Simulation summary

CH3I adsorbed on Si/Ti-terminated C54-TiSi2(131) (axes a < b < c) was studied in rev-vdW-DF2, where its zero-point energy change on adsorption equals 0.02 eV, its net Bader charge on the adsorbate equals -0.01 e, its work function change on adsorption (one adsorbate per 1.11 nm²) equals -0.55 eV and its highest harmonic wavenumber of the adsorbate equals 3104 cm-1.
CuCl adsorbate on Al/Cu-terminated η2-CuAl(001) slab (axes b < c < a) was studied in rev-vdW-DF2, where its zero-point energy change on adsorption equals 0.03 eV, its net Bader charge on the adsorbate equals -1.02 e, its work function change on adsorption (one adsorbate per 1.23 nm²) equals 0.30 eV and its highest harmonic wavenumber of the adsorbate equals 288 cm-1.